| compound | symmetry | theory | result |
|---|---|---|---|
| AgAlBe2O4 | No. 166 | a calculation of effective masses (r2SCAN on HSE06's structure, without spin-orbit coupling) | m*_e along the lightest axis 0.73 m0; m*_e along the heaviest axis 2.55 m0; conduction-band density of states effective mass 1.47 m0; energy separation to the next conduction band at the CBM 3.60 eV; closest approach in energy of the next band to the lowest conduction band in the vicinity of the CBM 3.36 eV; energy separation between the CBM and the opposite-spin conduction band edge 0.00 eV |
| ordered In0.75Ga0.25N | No. 121 | a calculation of effective masses (r2SCAN on HSE06+D3's structure, without spin-orbit coupling) | m*_e along the lightest axis 0.06 m0; m*_e along the heaviest axis 0.06 m0; conduction-band density of states effective mass 0.05 m0; energy separation to the next conduction band at the CBM 3.04 eV; closest approach in energy of the next band to the lowest conduction band in the vicinity of the CBM 2.96 eV; energy separation between the CBM and the opposite-spin conduction band edge 0.00 eV |
| Be2Ga5P5Se2 | No. 44 | a calculation of effective masses (r2SCAN on HSE06's structure, without spin-orbit coupling) | m*_e along the lightest axis 0.38 m0; m*_e along the heaviest axis 0.51 m0; conduction-band density of states effective mass 0.91 m0; energy separation to the next conduction band at the CBM 0.18 eV; closest approach in energy of the next band to the lowest conduction band in the vicinity of the CBM 0.14 eV; energy separation between the CBM and the opposite-spin conduction band edge 0.00 eV |
| Rh2Ge3Te3 | R-3 | r2SCAN+rVV10 | m*_e along the lightest axis 0.95 m0; m*_e along the heaviest axis 1.16 m0; energy separation to the next conduction band at the CBM 0.24 eV; closest approach in energy of the next band to the lowest conduction band in the vicinity of the CBM 0.00 eV; energy separation between the CBM and the opposite-spin conduction band edge 0.00 eV; lowest hole effective mass in any crystal direction 0.19 m0 |
| As2Mg2Sr | No. 164 | r²SCAN | m*_e along the lightest axis 0.28 m0; m*_e along the heaviest axis 1.88 m0; energy separation to the next conduction band at the CBM 2.21 eV; closest approach in energy of the next band to the lowest conduction band in the vicinity of the CBM 1.34 eV; energy separation between the CBM and the opposite-spin conduction band edge 0.00 eV; lowest hole effective mass in any crystal direction 0.61 m0 |
| BaIn2Te4 | Cccm | r2SCAN+rVV10 | m*_e along the lightest axis 0.32 m0; m*_e along the heaviest axis 1.34 m0; energy separation to the next conduction band at the CBM 0.83 eV; closest approach in energy of the next band to the lowest conduction band in the vicinity of the CBM 0.30 eV; energy separation between the CBM and the opposite-spin conduction band edge 0.00 eV; lowest hole effective mass in any crystal direction 0.22 m0 |
| Be6Mg2Se5Te3 | No. 6 | r2SCAN+rVV10 | m*_e along the lightest axis 0.23 m0; m*_e along the heaviest axis 0.82 m0; energy separation to the next conduction band at the CBM 0.29 eV; closest approach in energy of the next band to the lowest conduction band in the vicinity of the CBM 0.15 eV; energy separation between the CBM and the opposite-spin conduction band edge 0.00 eV; lowest hole effective mass in any crystal direction 0.38 m0 |
| Ag2MgSn2Cl8 | Pnn2 | r2SCAN+rVV10 | m*_e along the lightest axis 0.55 m0; m*_e along the heaviest axis 3.60 m0; energy separation to the next conduction band at the CBM 0.14 eV; closest approach in energy of the next band to the lowest conduction band in the vicinity of the CBM 0.00 eV; energy separation between the CBM and the opposite-spin conduction band edge 0.00 eV; lowest hole effective mass in any crystal direction 0.54 m0 |
| AgAl3AsPS2 | Pmc21 | r²SCAN | m*_e along the lightest axis 0.27 m0; m*_e along the heaviest axis 3.39 m0; energy separation to the next conduction band at the CBM 0.38 eV; closest approach in energy of the next band to the lowest conduction band in the vicinity of the CBM 0.14 eV; energy separation between the CBM and the opposite-spin conduction band edge 0.00 eV; lowest hole effective mass in any crystal direction 0.31 m0 |